When a Ga atom (neighbours O at 1.87, 1.89, 2.05 and 2.12 Å; H at 1.56 Å; nearest metal Zn at 2.89 Å; 1.56 Å from the defect) at an O vacancy holding one H (charge -1; as H on metal; the missing O was bonded to 1 In and 3 Ga; nearest metals Ga at 2.0 Å, Ga at 2.2 Å, Ga at 2.5 Å, In at 2.5 Å and In at 2.9 Å) in amorphous InGaZnO4 is calculated with LAK on r2SCAN geometries (remark: such values missed their lab check; a learned potential made the glass; metals trap two of the electrons, and in HSE06 such forms are almost never as stable as charge +1), the ⁷¹Ga quadrupole coupling C_Q (eQV_zz/h) is -27.8 MHz and the quadrupolar asymmetry is 0.62.
We ran r2SCAN ΔSCF on r2SCAN+rVV10 geometries on a Br atom (bonded to 3 Ru of the surface) of reacted HBr (split into Br (on Ru) and H (on Ru)) on O(2×2)/Ru(0001) surface with hcp-site O at 1/4 ML coverage (θ = 0.99 nm⁻²) (remark: other products may be lower) and found that its bromine 3d5/2 electron binding energy below the Fermi level after calibration against a single experimental peak is 69.10 eV.
We ran HSE on the N-Mg pair (NO–MgSi) in alpha-quartz silica (space group P3_221, trigonal) (charge 0, spin 1/2, about C1 symmetry, nucleus: O with 1 N at 1.34 Å and 1 Si at 1.71 Å, 1.34 Å from the atom with the most spin) and found that its ¹⁷O Fermi contact term is -28.7 MHz, its axial component of the ¹⁷O hyperfine tensor, (A∥ − A_iso)/2 is -38.1 MHz, its eQV_zz/h at the ¹⁷O nucleus is -12.6 MHz, its η_EFG is 0.44, its Voronoi spin population of the atom is 0.205 electrons and its s-projected spin magnetization within the atom's PAW sphere is 0.004 electrons.
We ran optB88-vdW//rev-vdW-DF2 on SiCl3I adsorbed on Ru/Si-terminated CsCl-type RuSi(110) (remark: the same calculation in rev-vdW-DF2 missed its lab check on binding energies) and found that its ΔG of adsorption at 200 °C and a pressure of 10 Pa, harmonic adsorbate model is 0.50 eV, its ΔG of adsorption at 300 °C and a pressure of 10 Pa, harmonic adsorbate model is 0.75 eV and its ΔG of adsorption at 400 °C and a pressure of 10 Pa, harmonic adsorbate model is 1.00 eV.
When iPrOH adsorbed on W(110), with half a layer of O in threefold hollows (2×1) (coverage 0.88 × 10¹⁴ cm⁻², molecular state) is calculated with r2SCAN+rVV10, the closest bonding distance of adsorbate O to surface W is 2.21 Å, the largest C-O bond length change, adsorbed minus free molecule is 0.035 Å and the largest O-H bond length change, adsorbed minus free molecule is 0.013 Å.
When gaseous TiF4(SMe2) (name: (dimethyl sulfide)tetrafluorotitanium) is calculated with r2SCAN-D4//ωB97X-D3(BJ) (remark: not checked against measurements), the IP_vert is 9.74 eV, the adiabatic ionization potential (cation consists of loosely bound fragments) is 8.71 eV, the EA_vert is 0.38 eV, the adiabatic electron affinity is 0.86 eV and the anion VDE is 1.56 eV.
We ran harmonic transition-state theory on RPBE//rev-vdW-DF2 on the surface reaction AlHI2* → AlHI* + I* on the Al-terminated γ-TiAl(110) surface and found that its log₁₀ of the forward rate constant kf (s⁻¹) at 200 °C is 10.0, its log₁₀ of the forward rate constant kf (s⁻¹) at 300 °C is 10.4, its log₁₀ of the forward rate constant kf (s⁻¹) at 400 °C is 10.7, its base-10 logarithm of the per-site reverse rate constant in s⁻¹ at 300 °C and unit coverages is 11.6 and its base-10 logarithm of the reactive sticking coefficient at 300 °C is 0.0.
We ran GGA-PBEsol on the band of the scissor of SiH2 bonded to C and Si (mixed with the antisymmetric deformation of SiH3 bonded to Si; one mode per cell) at the reacting site after the step Si2H6(g) → Si2H5* + H* (at the two atoms of one dimer (bare Si and bare C)) on clean (2 × 1) Si(001) surface (2.4 nm² supercell) (remark: not checked against measurements; the product may have lower forms) and found that its IR intensity per cell from the dynamic dipole normal to the surface is 4.1 km/mol.
We ran transition-state theory on optB88-vdW//r2SCAN+rVV10 on H2O adsorbed on a full inhibitor layer of acetic acid (bound by AcOH + NH2* → C2H3O2* + NH3; 4.3 per nm²) on amorphous Si3N4 with 4.3 NH2 and 4.3 NH per nm² (1.16 nm² cell) (remark: r2SCAN+rVV10 missed its lab check on layers' densities and losses; one patch of a glass that a learned potential made; the slab has a lower form) and found that its kB T² d ln k_des/dT for molecular desorption at 250 °C is 0.51 eV, its log10 of the first-order rate constant for molecular desorption in s⁻¹ at 150 °C is 9.8, its log10 of the first-order rate constant for molecular desorption in s⁻¹ at 250 °C is 11.0, its log10 of the first-order rate constant for molecular desorption in s⁻¹ at 350 °C is 11.7 and its log10 of the first-order rate constant for molecular desorption in s⁻¹ at 450 °C is 12.3.
We ran HSE06 on r2SCAN geometries on a Ga atom (bonded to 5 O at 1.87 to 2.18 Å) in amorphous Ga-Zn oxide (Ga:Zn = 2:1) (defect-free, quenched sample 2) (remark: such values missed their lab check; a learned potential made the glass; the sign means little, as η is near 1) and found that its ⁷¹Ga quadrupole coupling C_Q (eQV_zz/h) is 14.1 MHz.
When Si2H6* dissociation to SiH3SiH2* + H* on N(CH3)2/Mo(110) with 4.5 N(CH3)2 species/nm² (1.12 nm² surface supercell) is calculated with harmonic transition-state theory on optB88-vdW//rev-vdW-DF2 (remark: the same calculation in rev-vdW-DF2 missed its lab check on clean surfaces' barriers; the layer rearranges into a higher form than its reference, and a lower one may exist; an adsorbed state may be short-lived; the saddle is mainly another motion than the bond's breaking), the base-10 logarithm of the per-site reverse rate constant in s⁻¹ at 300 °C and unit coverages is -8.8.
When cyclo[C(CH3)(SiCl3)CHCHCHCH] on Si-terminated PtSi(011) (axes b < a < c) is calculated with optB88-vdW//rev-vdW-DF2 (remark: the same calculation in rev-vdW-DF2 missed its lab check on binding energies), the ΔG of adsorption at 200 °C and a pressure of 10 Pa, harmonic adsorbate model is -0.29 eV, the ΔG of adsorption at 300 °C and a pressure of 10 Pa, harmonic adsorbate model is 0.02 eV and the ΔG of adsorption at 400 °C and a pressure of 10 Pa, harmonic adsorbate model is 0.33 eV.
When Si-site Sr (SrSi) in β-silicon carbide (under the most favourable growth conditions for the dopant, Δμ_Sr = -0.48 eV and Δμ_Si = -0.58 eV relative to the elemental phases) is calculated with r2SCAN with HSE06 band edges (remark: not converged with the cell's size; not checked against measurements), the formation energy (charge +2, Fermi level at VBM) is 5.91 eV, the formation energy (charge +1, Fermi level at VBM) is 6.56 eV, the formation energy (charge 0, Fermi level at VBM) is 7.71 eV, the formation energy (charge -1, Fermi level at VBM) is 9.41 eV, the formation energy (charge -2, Fermi level at VBM) is 11.65 eV and the defect formation enthalpy with the Fermi energy at midgap is 7.68 eV.
We ran r²SCAN on Er-doped m-ZrO2 (P21/c), 12.5 cat% Er, with 3.12% compensating O vacancies (fully relaxed, single Zr28Er4O62 SQS) (remark: not checked against measurements) and found that its shortest edge length of the pseudo-cubic unit cell is 5.194 Å, its intermediate edge length of the pseudocubic cell is 5.238 Å and its max(apc, bpc, cpc) is 5.352 Å.
When the gas-phase protolysis Ru(C2H5)Cp(CO)2 + HCOOH → Ru(C2H5)(HCOO)(CO)2 + CpH is calculated with r2SCAN-D4//ωB97X-D3(BJ) (ωB97X-V for some structures) (remark: the same calculation in ωB97M-V missed its lab check on activation energies), the ΔH‡(298 K) relative to separated reactants on the singlet surface is 94.9 kJ/mol.
When the reaction of WCl5 with N2H4 to form W(NH2NH)Cl4 and HCl in the gas phase is calculated with transition-state theory with Eckart tunneling on r2SCAN-D4//ωB97X-D3(BJ) (remark: the same calculation in ωB97M-V missed its lab check on rates; a lower saddle may exist; a far lower saddle may exist; overstated, as the saddle lies below the reactants; strong spin-orbit coupling is left out), the log10 of the high-pressure-limit rate constant (cm³ molecule⁻¹ s⁻¹) at 100 °C is -10.6, the log10 of the high-pressure-limit rate constant (cm³ molecule⁻¹ s⁻¹) at 200 °C is -11.6, the log10 of the high-pressure-limit rate constant (cm³ molecule⁻¹ s⁻¹) at 300 °C is -12.3 and the log10 of the high-pressure-limit rate constant (cm³ molecule⁻¹ s⁻¹) at 400 °C is -12.7.
When pentane-2,4-dionate on the Ir(211) surface (1.09 nm² cell, acac: acetylacetonate) is calculated with optB88-vdW//rev-vdW-DF2 (remark: not checked against measurements), the mean formation energy per adsorbate at 0.9 per nm², referenced to CH4(g), H2O(g) and H2(g) is 3.10 eV, the mean formation energy per adsorbate at 1.8 per nm², referenced to CH4(g), H2O(g) and H2(g) is 3.13 eV, the mean formation energy per adsorbate at 2.7 per nm², referenced to CH4(g), H2O(g) and H2(g) is 3.44 eV and the mean formation energy per adsorbate at 3.7 per nm², referenced to CH4(g), H2O(g) and H2(g) is 4.01 eV.
When the removal of one surface atom as PF3(g) on initially bare InP(110), after adsorbing 10.9 F per nm² (1.47 nm² cell) is calculated with RPBE//r2SCAN+rVV10 (remark: not checked against measurements; a rebuilt layer, which a real surface needn't reach; an upper bound), the lowest-energy removal cost among the sites examined, any ligands taken off the surface is 0.47 eV.
When one He atom in a-SiOCN containing 11 at.% H (Si40O40N18C10H14 cell) (at the bottleneck of one simulation cell, in a ring of 11 Si, 2 C, 2 N and 7 O atoms, centered 2.25 Å from the nearest atom of the unperturbed glass, shortest contact He–H 2.28 Å) is calculated with r2SCAN+rVV10 (remark: the glass is a bond-switching model), the diffusion jump length λ is 6.5 Å, the maximum host-atom displacement between the endpoints of the migration step is 0.0 Å, the energy barrier for that single jump from its higher-energy side at coarser settings is 0.05 eV and the single-hop migration barrier from the deeper site (coarser settings) is 0.06 eV.
We ran ωB97M-V/SMD//B3LYP-D4 with 12 explicit outer waters on [Ni(HS)(H2O)5]⁺ in aqueous solution (octahedral, triplet; ligand, in any protonation state: sulfide) and found that its total outer-water charge (IAO) is 0.34 e.
When a surface F atom (bonded to Al, and to Ga of the adsorbate; 0.5 Å below the adsorbate-free surface's top heavy atom) beside reacted GaMe3 (split into C2H6Ga (on F) and CH3 (on Al)) on amorphous Al2O3 with 7.2 F per nm² (coverage 0.90 per nm²) is calculated with r2SCAN on r2SCAN+rVV10 geometries (remark: one small patch, and a learned potential made the glass; the surface is metastable, as it has a lower form; other products may be lower), the net Bader charge of the fluorine atom in the ground state is -0.83 e and the F Bader charge (core-hole state, incl. hole charge) is -0.04 e.
We ran ωB97M-V//r2SCAN+rVV10 on the etch step *Hf + *OH + HCl(g) → *Hf-Cl + H2O(g) (HCl turning OH into H2O) on hydroxylated monoclinic HfO2(-111), with 2.3 terminal OH and 2.3 bridging OH per nm² (1.31 nm² cell) (remark: not checked against measurements; other bonds change too) and found that its energy change of reaction, separated reactants to products after desorption is 1.74 eV and its energy change from the separated reactants to the products as adsorbed, desorption not included is -1.41 eV.
When the reaction [C4H10O3P]* + Ru(PhEt)(Et-chd) → [C4H10O3P]Ru(PhEt)* + Et-chd (Ru(PhEt)(Et-chd) = (1-ethyl-1,4-cyclohexadiene)(ethylbenzene)ruthenium) at a full inhibitor layer of butylphosphonic acid (bound by BuPO3H2 → PC4H10O3* + ½ H2; 5.6 per nm²) on clean (100) surface of TiN (A = 1.78 nm², P = 10 Pa) is calculated with transition-state theory on optB88-vdW//r2SCAN+rVV10 (remark: not checked against measurements; from a constrained structure, not a true saddle; its electronic state is in doubt; with estimated vibrations), the Arrhenius activation energy for reaction from the adsorbed state (250 °C) is 8.91 eV and the decadic logarithm of the rate coefficient in s⁻¹ for reaction out of the adsorbed state at 250 °C is -71.9.
When purple plague (AuAl2) is calculated with r2SCAN+SOC (remark: not checked against measurements), the ballistic-limit conductance per cross-sectional area, current crossing the (001) plane is 0.644 ×10¹⁵ S/m², the ballistic-limit conductance per cross-sectional area, current crossing the (110) plane is 0.654 ×10¹⁵ S/m², the ballistic-limit conductance per cross-sectional area, current crossing the (111) plane is 0.699 ×10¹⁵ S/m² and the ballistic conductance per area, mean over all planes is 0.668 ×10¹⁵ S/m².
We ran ωB97X-D3(BJ) on gaseous GaHF⁺ (singlet, cation of: fluorohydridogallium) and found that its harmonic vibrational frequency of mode 1 of 4 (ascending order) is 488 1/cm, its harmonic vibrational frequency of mode 2 of 4 (ascending order) is 492 1/cm, its harmonic vibrational frequency of mode 3 of 4 (ascending order) is 826 1/cm and its harmonic vibrational frequency of mode 4 of 4 (ascending order) is 2206 1/cm.
When Be on Al's site in zinc-blende AlP (space group F-43m) (charge -1, no free-carrier scattering, 1e20 defects/cm³) is calculated with r2SCAN + T-matrix and Boltzmann transport (remark: this method missed its lab check on dopants that give free carriers), the κL (300 K, defect mass perturbation only) is 88.9 W m-1 K-1.
We ran dielectric-dependent range-separated hybrid r2SCAN on Nb_W–H_ad complex in free-standing monolayer 2H-WS2 and found that its charge state with the lowest formation energy at midgap EF is 0.00 e, its highest accessible stable charge state q is 0.00 e and its most negative stable charge state is -1 e.
When a single O adatom per surface supercell on the Si-terminated (001) face of MnP-structured NiSi (terminated with the top layer 0.59 Å above the next ((Ni)) layer, surface cell area 103 Å²) is calculated with LAK + Boltzmann transport (remark: the same calculation in r2SCAN missed its lab check on pure metals; the bare face reconstructs in this cell; includes a change of the whole surface's reconstruction), the diffuse scattering fraction 1 - p (0 for specular scattering) is 0.709, the resistivity increase due to surface scattering times film thickness, per surface, for thick films, averaged over the direction of current flow is 12.72 μΩ cm nm, the (ρ − ρ_bulk)·d per surface of a thick film, current parallel to [010] is 17.79 μΩ cm nm, the (ρ − ρ_bulk)·d per surface of a thick film, current parallel to [100] is 7.69 μΩ cm nm, the per-defect diffuse scattering cross section is 29.8 Å² and the excess ρ·t over the clean surface for a normalized defect density of 1 nm⁻² is 5.34 μΩ cm nm.
When gaseous Zn(dmae)⁻ (singlet, rearranged, anion of: (2-dimethylaminoethoxo)zinc) is calculated with ωB97X-D3(BJ), the distance between Zn and O is 2.018 Å and the distance between Zn and N is 4.971 Å.
We ran rev-vdW-DF2//r2SCAN+rVV10 on the etch step PF3(g) → F (on 3 Sr and 1 Ti) + PF2 (on 1 O and 2 Sr) (PF3 breaking its P-F bond) on bare tetragonal SrTiO3(001), SrO-ended (1.21 nm² cell) (remark: not checked against measurements; the path starts from an adduct; the saddle covers only a later part of the step; the saddle covers only part of the step; the saddle may be that of another motion) and found that its reverse barrier is 0.26 eV.
We ran LAK on r2SCAN geometries on an O atom (of a hydroxyl; neighbours Zn at 2.01 Å (which has 4 O), Zn at 2.12 Å (4 O), In at 2.14 Å (5 O); H at 1.011 Å; 1.01 Å from the defect) at interstitial H (charge +1; as a hydroxyl; nearest metals Zn at 2.3 Å, Zn at 2.4 Å, Zn at 2.4 Å, In at 2.5 Å and Zn at 2.6 Å) in amorphous multicomponent oxide with In, Ga and Zn cations in a mole ratio of 1:1:4 (remark: such values missed their lab check; a learned potential made the glass; includes a lasting rearrangement of the glass) and found that its ¹⁷O QCC (C_Q) is 4.11 MHz and its quadrupolar asymmetry is 0.73.
We ran harmonic transition-state theory on rev-vdW-DF2 on the reaction SiN(CH3)2* → N(CH3)2* + Si* on Si-terminated C49-TiSi2(021) (axes a < c < b) (remark: this method missed its lab check on barriers) and found that its log₁₀ of the forward rate constant kf (s⁻¹) at 200 °C is 4.9, its log₁₀ of the forward rate constant kf (s⁻¹) at 300 °C is 6.1, its log₁₀ of the forward rate constant kf (s⁻¹) at 400 °C is 7.0 and its base-10 logarithm of the per-site reverse rate constant in s⁻¹ at 300 °C and unit coverages is 6.6.